1. Sc<sub>2</sub>RhZn (Fm-3m, #225): PET-MAD-S 1.6 (machine-learned potential) lowest optical phonon at the zone centre (negative if imaginary) 100.0 cm⁻¹